crystal; system; theory; remark; log10 of the prefactor of the reaction from the adsorbed state in s⁻¹ (250 °C); log10 of the rate constant of the reaction from the adsorbed state in s⁻¹ (250 °C)
bare Ru(0001); "reaction [C5H14NSi]* + Hf(OtBu)4 → OtBu* + [C5H14NSi]Hf(OtBu)3* (Hf(OtBu)4 = tetrakis(tert-butoxo)hafnium) at a full inhibitor layer of (dimethylamino)trimethylsilane (bound by SiMe3(NMe2) → SiC5H14N* + ½ H2; 1.9 per nm²), less one molecule per cell,, 1.57 nm² cell, gas at 10 Pa"; transition-state theory on r2SCAN+rVV10; "not checked against measurements; from a constrained structure, not a true saddle; with estimated vibrations"; 11.8; -13.3
amorphous SiO2 with 4.1×10¹⁴ OH/cm²; "reaction [C11H19O2]* + HfCp(NMe2)3 → NMe2* + [C11H19O2]Hf(C5H5)(NMe2)2* (HfCp(NMe2)3 = (cyclopentadienyl)tris(dimethylamido)hafnium) at a full inhibitor layer of 2,2,6,6-tetramethyl-3,5-heptanedione (enol) (bound by Hthd + OH* → C11H19O2* + H2O; 1.4 per nm²), less one molecule per cell,, surface cell area 1.45 nm², p = 10 Pa"; transition-state theory on r2SCAN+rVV10; "not checked against measurements; an unconfirmed saddle; one patch of a glass that a learned potential made; the slab has a lower form; with estimated vibrations"; 10.2; -17.7